{"formula": "polar orthorhombic (Pca21) Hf0.5Zr0.5O2 with Zn on 3.12% of the cation sites and W on 3.12% of the cation sites", "case": "zero pressure, one Hf15Zr15ZnWO64 SQS", "xc": "HSE", "remark": "not checked against measurements", "theoretical band gap (counting any defect levels) [eV]": 4.06}
{"formula": "5-atom Cu cluster on the clean buckled-dimer Ge(100)-p(2×2) surface", "case": "lowest-lying isomer found, unreacted with the support", "xc": "rev-vdW-DF2", "remark": "the same calculation in r2SCAN+rVV10 missed its lab check; an atom lies within the surface; may include a change of the surface itself; includes the cost of raising sunken adatoms to the surface; includes a change of depth between the clusters; rests on an intact structure that is metastable against reacting with the surface", "energy to detach one atom as an isolated adatom [eV]": 0.10}
{"formula": "HfSiO4", "sg": "No. 141", "case": "substitutional Y impurity at the Hf site neighboring a substitutional La impurity at the Hf site (YHf–LaHf), most stable geometry for each charge state", "xc": "DD-r2SCAN", "remark": "not checked against measurements", "relaxation volume (charge -1, Fermi level at the valence band top) [Å³]": 26.5, "relaxation volume (charge -1, Fermi level at the conduction band bottom) [Å³]": 22.6}
{"formula": "the reaction Mo(C6H6)2* + O* → Mo(C6H6)* + cyclo[CH(O)CHCHCHCHCH]* on Mo(321)", "xc": "harmonic transition-state theory on rev-vdW-DF2", "remark": "this method missed its lab check on barriers; an adsorbate's ring lies on the surface, and has nearly left its metal; the barrier may be far too high, as the path may not begin at the reactant's lowest pose; only an estimate, as no saddle converged", "log10 of the forward rate constant in s⁻¹ (200 °C, per site at unit coverages)": -13.1, "log10 of the forward rate constant in s⁻¹ (300 °C, per site at unit coverages)": -8.5, "log10 of the forward rate constant in s⁻¹ (400 °C, per site at unit coverages)": -5.2}
{"formula": "Si dangling bond (back-bonded to two Ge and one O) near the HfO2/SiO2/Si0.75Ge0.25(001) interface with Si0.75Ge0.25 strained to Si", "case": "0.4 Å into the Si0.75Ge0.25 from interface 4, the lower (001) face of Si0.75Ge0.25 against SiO2, total charge 0, reaction: Si• + HF → Si-F + H", "xc": "r²SCAN", "remark": "one path at one site in one model; the released atom ends up bonded, not free; an end point may not be fully relaxed; more than one step, with one saddle converged; not checked against measurements", "energy of the transition state relative to the neutral dangling bond alone and HF in the gas [eV]": 0.65}
{"formula": "cubic SrTiO3 (Pm-3m) with Y on 6.25% of the Sr sites (1.0×10²¹ cm⁻³)", "case": "periodic array of neutral dopants, at the undoped r2SCAN lattice", "xc": "r²SCAN", "remark": "the same calculation in HSE06 missed its lab check; forms that distort the whole host were lower", "change from spin-orbit coupling in the optical effective mass (undoped host with as many electrons in rigid bands) [%]": 1}
{"formula": "In-Ga-Zn oxide (amorphous, 4:1:1 metal atomic ratio)", "case": "In atom (neighbours O at 2.07, 2.11, 2.22, 2.22, 2.26 and 2.30 Å; nearest metal Ga at 3.06 Å; 2.69 Å from the defect) at interstitial H (charge +1; as a hydroxyl; nearest metals In at 2.4 Å, In at 2.6 Å, In at 2.7 Å, Ga at 2.8 Å and Ga at 2.8 Å)", "xc": "HSE06 on r2SCAN geometries", "remark": "such values missed their lab check, which had only other elements; a learned potential made the glass; includes a lasting rearrangement of the glass", "quadrupole coupling C_Q of ¹¹⁵In [MHz]": 147, "field-gradient asymmetry η": 0.83}
{"formula": "a shorted capacitor of polar (Pca21) HfO2 (001) between Ti-ended TiN(111) electrodes", "case": "8 cation planes thick, rock-salt TiN strained to fit the film, abrupt single-domain model, polarization counted from cubic fluorite, with 1/2 O added for each outermost cation at its top interface, polarized away from the top interface, planes counted from the interface that the polarization points away from", "xc": "r2SCAN+rVV10", "remark": "not checked against measurements", "out-of-plane polar cation-anion offset in cation plane 1 [Å]": 0.33, "out-of-plane polar cation-anion offset in cation plane 2 [Å]": 0.28, "out-of-plane polar cation-anion offset in cation plane 3 [Å]": 0.29, "out-of-plane polar cation-anion offset in cation plane 4 [Å]": 0.30, "out-of-plane polar cation-anion offset in cation plane 5 [Å]": 0.30, "out-of-plane polar cation-anion offset in cation plane 6 [Å]": 0.30}